Computed values

Formula	Symmetry	Theory	Remark	net magnetization [μB per atom]
c-Zr3N4	-	r2SCAN meta-GGA	-	0.00
Tb2ThNi2	P4/mbm, tetragonal	r2SCAN meta-GGA	4f moments left out	0.00